Relaxed structures from a DFT study of F on O's site next to Ga on Ge's site in GeO2 (P42/mnm)

They can include metastable forms and reference structures, such as a clean host or a free molecule. Learned potentials proposed many of the starting structures, and made any amorphous part.

A periodic cell (FGaGe47O95), relaxed in HSE06:
144
Lattice="0 8.8155 8.5845 8.8155 0 -8.5845 0 8.8155 -8.5845" pbc="T T T"
Ge 8.809 8.809 -14.286
O 7.504 7.504 -14.205
O 7.968 5.253 -12.87
Ge 6.607 6.607 -12.865
O 5.254 7.968 -12.87
O 7.978 9.696 -12.854
Ge 6.614 11.02 -12.872
O 7.465 7.465 -11.43
Ge 4.405 8.816 -11.45
O 5.753 10.174 -11.44
O 7.454 11.885 -11.437
Ge 8.81 13.224 -11.444
O 7.965 5.257 -10.014
Ge 6.613 6.613 -10.013
O 5.257 7.965 -10.014
O 3.543 9.667 -10.017
O 7.962 9.669 -10.011
Ge 6.615 11.014 -10.011
O 5.253 12.374 -9.996
O 7.941 14.086 -10.012
O 7.467 3.052 -8.583
Ge 4.407 4.407 -8.584
Ge 8.81 4.401 -8.585
O 5.759 5.759 -8.585
O 3.052 7.466 -8.583
O 7.467 7.466 -8.585
Ge 4.401 8.809 -8.585
O 1.334 10.149 -8.583
O 5.748 10.169 -8.583
O 3.013 11.828 -8.582
O 7.466 11.868 -8.588
O 7.953 0.839 -7.151
Ge 6.612 2.197 -7.151
O 5.262 3.553 -7.153
O 3.554 5.262 -7.153
O 7.963 5.259 -7.155
Ge 2.197 6.612 -7.151
Ge 6.614 6.613 -7.163
O 0.839 7.953 -7.151
O 5.259 7.963 -7.155
O 3.544 9.665 -7.154
O 7.963 9.67 -7.157
Ge 6.615 11.019 -7.157
O 5.263 12.387 -7.177
O 7.977 14.047 -7.162
Ge 2.175 10.99 -7.132
Ga 6.686 15.501 -7.087
O 5.758 1.355 -5.717
O 3.065 3.064 -5.722
O 7.466 3.057 -5.722
Ge 4.407 4.406 -5.723
O 1.355 5.758 -5.717
O 5.757 5.756 -5.733
O 3.057 7.465 -5.722
O 7.466 7.466 -5.735
Ge 4.405 8.816 -5.724
O 1.343 10.158 -5.708
O 5.751 10.169 -5.73
O 3.058 11.873 -5.731
O 7.456 11.871 -5.726
Ge 8.812 13.223 -5.73
Ge 4.437 13.252 -5.717
O 5.751 14.566 -5.679
Ge 2.215 2.215 -4.301
O 5.267 3.564 -4.284
O 3.564 5.267 -4.284
O 7.96 5.262 -4.297
Ge 2.205 6.614 -4.288
Ge 6.608 6.607 -4.321
O 0.881 7.977 -4.27
O 5.262 7.959 -4.297
O 3.555 9.667 -4.289
O 7.967 9.677 -4.304
Ge 2.213 11.028 -4.287
Ge 6.607 11.019 -4.294
O 0.851 12.37 -4.289
O 5.252 12.355 -4.286
O 3.54 14.067 -4.286
Ge 2.203 15.422 -4.294
O 3.057 3.057 -2.853
Ge 0 4.405 -2.865
Ge 4.415 4.415 -2.856
O 1.359 5.753 -2.855
O 5.777 5.777 -2.855
O 3.07 7.454 -2.852
O 7.491 7.491 -2.919
Ge 0.001 8.816 -2.855
Ge 4.409 8.81 -2.859
O 1.357 10.172 -2.853
O 5.761 10.155 -2.862
O 3.059 11.874 -2.854
O 7.463 11.87 -2.864
Ge 4.409 13.224 -2.858
O 1.34 14.576 -2.862
O 3.055 16.278 -2.864
O 5.756 14.572 -2.849
Ge 6.692 6.692 -1.502
Ge 2.177 2.176 -1.444
O 0.851 3.543 -1.432
O 3.559 5.252 -1.411
Ge 2.198 6.615 -1.427
O 5.271 7.94 -1.427
O 0.854 7.962 -1.427
O 3.564 9.661 -1.428
O 7.967 9.674 -1.445
Ge 2.204 11.02 -1.429
Ge 6.612 11.019 -1.433
O 0.846 12.379 -1.428
O 5.262 12.368 -1.429
O 3.553 14.078 -1.429
Ge 2.204 15.427 -1.433
O 0.858 16.783 -1.445
F 5.734 5.734 -0.07
O 7.467 7.467 -0.058
Ge 4.292 4.291 0.001
O 1.354 5.748 0.001
O 3.052 7.466 -0.003
Ge 0.003 8.818 0
Ge 4.41 8.82 0.011
Ge 8.804 8.804 -0.006
O 1.35 10.166 -0.005
O 5.761 10.167 -0.004
O 3.059 11.874 -0.005
Ge 0.005 13.225 0.011
O 1.351 14.576 -0.004
O 0.85 3.544 1.431
O 3.572 5.262 1.407
Ge 2.204 6.615 1.428
O 0.855 7.962 1.428
O 5.232 7.977 1.423
O 3.542 9.685 1.432
Ge 2.205 11.02 1.429
O 0.869 12.357 1.432
Ge 0.001 4.404 2.861
O 1.354 5.751 2.855
O 3.056 7.456 2.859
Ge 0.006 8.821 2.856
Ge 4.407 8.812 2.855
O 1.354 10.169 2.861
O 0.862 7.966 4.281
O 3.551 9.672 4.289
O 0.857 12.366 4.289
Ge 0.019 8.834 5.707
O 1.351 10.166 5.707

A periodic cell (FGaGe47O95), relaxed in DD-r2SCAN (24.9% exact exchange):
144
Lattice="0 8.7384 8.5328 8.7384 0 -8.5328 0 8.7384 -8.5328" pbc="T T T"
Ge 8.733 8.734 -14.198
O 7.44 7.441 -14.118
O 7.895 5.211 -12.79
Ge 6.549 6.55 -12.786
O 5.21 7.896 -12.79
O 7.905 9.615 -12.775
Ge 6.556 10.924 -12.793
O 7.402 7.403 -11.36
Ge 4.366 8.74 -11.378
O 5.699 10.084 -11.368
O 7.391 11.785 -11.366
Ge 8.733 13.109 -11.372
O 7.893 5.215 -9.951
Ge 6.555 6.556 -9.951
O 5.214 7.894 -9.951
O 3.51 9.586 -9.954
O 7.889 9.588 -9.949
Ge 6.557 10.919 -9.949
O 5.211 12.266 -9.933
O 7.867 13.965 -9.948
O 7.404 3.029 -8.529
Ge 4.368 4.369 -8.53
Ge 8.733 4.364 -8.531
O 5.705 5.706 -8.531
O 3.028 7.405 -8.529
O 7.404 7.405 -8.531
Ge 4.363 8.734 -8.532
O 1.32 10.059 -8.529
O 5.695 10.079 -8.529
O 2.99 11.73 -8.528
O 7.404 11.767 -8.534
Ge 4.259 12.999 -8.53
O 7.881 0.836 -7.105
Ge 6.554 2.179 -7.106
O 5.219 3.521 -7.108
O 3.519 5.22 -7.108
O 7.89 5.217 -7.11
Ge 2.178 6.555 -7.106
Ge 6.556 6.556 -7.117
O 0.835 7.882 -7.105
O 5.216 7.891 -7.11
O 3.511 9.584 -7.108
O 7.89 9.589 -7.111
Ge 2.156 10.896 -7.089
Ge 6.557 10.924 -7.111
O 5.22 12.278 -7.132
O 7.903 13.927 -7.117
Ga 6.625 15.365 -7.043
O 5.705 1.341 -5.68
O 3.04 3.041 -5.685
O 7.403 3.034 -5.686
Ge 4.368 4.369 -5.687
O 1.34 5.706 -5.68
O 5.703 5.705 -5.696
O 3.033 7.404 -5.686
O 7.403 7.404 -5.698
Ge 4.366 8.74 -5.687
O 1.33 10.069 -5.672
O 5.698 10.079 -5.693
O 3.034 11.774 -5.694
O 7.394 11.771 -5.688
Ge 4.395 13.134 -5.679
Ge 8.734 13.109 -5.693
O 5.696 14.436 -5.64
O 3.517 0.853 -4.267
Ge 2.195 2.196 -4.272
O 0.852 3.518 -4.267
O 5.224 3.531 -4.257
O 3.53 5.225 -4.257
O 7.887 5.22 -4.268
Ge 2.185 6.557 -4.26
Ge 6.55 6.551 -4.292
O 5.218 7.888 -4.268
O 3.521 9.586 -4.261
O 7.894 9.596 -4.275
Ge 2.193 10.932 -4.258
Ge 6.549 10.923 -4.266
O 5.208 12.245 -4.257
O 0.847 12.26 -4.261
O 3.506 13.947 -4.257
Ge 2.184 15.288 -4.266
O 0.876 7.906 -4.242
O 7.427 7.428 -2.898
O 3.034 3.035 -2.833
Ge 0 4.367 -2.846
Ge 4.377 4.378 -2.837
O 1.344 5.7 -2.836
O 5.723 5.724 -2.835
O 3.045 7.393 -2.833
Ge 0.001 8.74 -2.836
Ge 4.369 8.734 -2.84
O 1.341 10.081 -2.834
O 5.708 10.064 -2.842
O 3.034 11.774 -2.835
O 7.4 11.77 -2.844
Ge 4.37 13.109 -2.839
O 1.325 14.447 -2.842
O 5.703 14.443 -2.829
O 3.03 16.139 -2.844
Ge 6.632 6.634 -1.489
Ge 2.158 2.159 -1.432
O 0.846 3.511 -1.421
O 3.527 5.212 -1.4
Ge 2.179 6.558 -1.416
O 0.849 7.89 -1.416
O 5.226 7.868 -1.416
O 3.529 9.581 -1.417
O 7.895 9.593 -1.434
Ge 2.185 10.924 -1.418
Ge 6.554 10.924 -1.422
O 0.841 12.269 -1.417
O 5.218 12.258 -1.418
O 3.519 13.958 -1.418
Ge 2.184 15.293 -1.422
O 0.853 16.634 -1.434
F 5.679 5.681 -0.065
O 7.403 7.405 -0.056
O 1.339 5.696 0.004
O 3.028 7.405 -0.001
Ge 0.002 8.742 0.002
Ge 4.37 8.743 0.013
Ge 8.727 8.728 -0.004
O 1.336 10.075 -0.002
O 5.708 10.076 -0.002
O 3.034 11.774 -0.002
Ge 0.004 13.11 0.013
O 1.336 14.447 -0.002
O 0.845 3.512 1.424
O 3.539 5.221 1.401
Ge 2.185 6.558 1.422
O 0.849 7.891 1.422
O 5.187 7.904 1.416
O 3.508 9.603 1.426
Ge 2.185 10.925 1.423
O 0.864 12.248 1.426
Ge 0 4.367 2.846
O 1.339 5.699 2.84
O 3.031 7.395 2.845
Ge 0.005 8.745 2.841
Ge 4.369 8.735 2.84
O 1.339 10.078 2.846
O 0.856 7.895 4.258
Ge 0.018 8.758 5.675
O 1.337 10.077 5.676

A periodic cell (FGaGe47O95), relaxed in r2SCAN:
144
Lattice="0 8.8232 8.6103 8.8232 0 -8.6103 0 8.8232 -8.6103" pbc="T T T"
Ge 8.816 8.817 -14.327
O 7.51 7.511 -14.249
O 7.973 5.261 -12.907
Ge 6.613 6.614 -12.903
O 5.26 7.975 -12.907
O 7.984 9.707 -12.891
Ge 6.62 11.03 -12.909
O 7.472 7.474 -11.464
Ge 4.408 8.824 -11.482
O 5.756 10.183 -11.472
O 7.461 11.898 -11.469
Ge 8.817 13.236 -11.476
O 7.971 5.264 -10.042
Ge 6.618 6.619 -10.042
O 5.262 7.972 -10.042
O 3.545 9.677 -10.045
O 7.967 9.68 -10.039
Ge 6.621 11.024 -10.039
O 5.26 12.386 -10.023
O 7.945 14.1 -10.039
O 7.474 3.057 -8.607
Ge 4.41 4.411 -8.607
Ge 8.817 4.406 -8.609
O 5.763 5.763 -8.609
O 3.056 7.475 -8.607
O 7.474 7.475 -8.609
Ge 4.405 8.818 -8.609
O 1.334 10.158 -8.606
O 5.752 10.178 -8.607
O 3.018 11.842 -8.605
O 7.474 11.88 -8.611
Ge 4.298 13.123 -8.607
O 7.959 0.842 -7.17
Ge 6.618 2.2 -7.171
O 5.268 3.556 -7.173
O 3.555 5.269 -7.173
O 7.968 5.266 -7.175
Ge 2.199 6.619 -7.171
Ge 6.619 6.62 -7.182
O 0.841 7.96 -7.17
O 5.264 7.969 -7.175
O 3.546 9.676 -7.173
O 7.968 9.68 -7.176
Ge 2.177 11.001 -7.152
Ge 6.62 11.03 -7.176
O 5.269 12.399 -7.197
O 7.98 14.063 -7.181
Ga 6.69 15.514 -7.108
O 5.762 1.355 -5.732
O 3.068 3.069 -5.737
O 7.473 3.062 -5.737
Ge 4.41 4.411 -5.738
O 1.354 5.763 -5.732
O 5.76 5.761 -5.748
O 3.061 7.474 -5.737
O 7.473 7.475 -5.75
Ge 4.408 8.824 -5.739
O 1.343 10.168 -5.723
O 5.755 10.178 -5.745
O 3.062 11.886 -5.746
O 7.463 11.885 -5.74
Ge 8.818 13.236 -5.745
Ge 4.44 13.264 -5.731
O 5.755 14.58 -5.696
O 3.553 0.86 -4.306
Ge 2.217 2.218 -4.311
O 0.858 3.554 -4.306
O 5.273 3.566 -4.295
O 3.566 5.274 -4.295
O 7.965 5.269 -4.307
Ge 2.206 6.621 -4.298
Ge 6.613 6.614 -4.331
O 0.883 7.984 -4.281
O 5.268 7.966 -4.307
O 3.556 9.677 -4.299
O 7.972 9.688 -4.314
Ge 2.214 11.039 -4.297
Ge 6.612 11.029 -4.305
O 0.853 12.38 -4.3
O 5.257 12.366 -4.297
O 3.542 14.081 -4.296
Ge 2.205 15.437 -4.305
O 3.062 3.062 -2.859
Ge 0 4.41 -2.872
Ge 4.419 4.42 -2.862
O 1.359 5.757 -2.861
O 5.78 5.781 -2.86
O 3.073 7.463 -2.859
O 7.498 7.499 -2.924
Ge 0.001 8.825 -2.862
Ge 4.412 8.818 -2.865
O 1.356 10.18 -2.86
O 5.765 10.163 -2.868
O 3.063 11.887 -2.86
O 7.47 11.883 -2.87
Ge 4.412 13.236 -2.865
O 1.339 14.589 -2.868
O 5.76 14.584 -2.856
O 3.058 16.295 -2.87
Ge 6.698 6.699 -1.503
Ge 2.179 2.18 -1.445
O 0.853 3.546 -1.434
O 3.562 5.261 -1.413
Ge 2.2 6.622 -1.428
O 5.276 7.946 -1.428
O 0.856 7.968 -1.429
O 3.566 9.672 -1.43
O 7.973 9.684 -1.447
Ge 2.206 11.03 -1.431
Ge 6.617 11.03 -1.435
O 0.848 12.389 -1.43
O 5.268 12.379 -1.431
O 3.555 14.092 -1.431
Ge 2.206 15.442 -1.435
O 0.86 16.797 -1.447
F 5.738 5.739 -0.062
O 7.473 7.475 -0.054
O 1.353 5.753 0.004
O 3.055 7.476 -0.001
Ge 0.002 8.827 0.002
Ge 4.414 8.828 0.014
Ge 8.811 8.812 -0.004
O 1.35 10.174 -0.003
O 5.765 10.175 -0.001
O 3.062 11.886 -0.002
Ge 0.004 13.238 0.014
O 1.351 14.589 -0.001
O 0.851 3.547 1.437
O 3.575 5.271 1.414
Ge 2.206 6.621 1.434
O 0.856 7.969 1.435
O 5.238 7.981 1.429
O 3.544 9.695 1.439
Ge 2.207 11.031 1.436
O 0.871 12.368 1.439
Ge 0 4.409 2.872
O 1.354 5.756 2.866
O 3.06 7.465 2.87
Ge 0.006 8.83 2.867
Ge 4.412 8.82 2.865
O 1.354 10.178 2.872
O 0.864 7.973 4.296
Ge 0.019 8.843 5.727
O 1.352 10.175 5.727
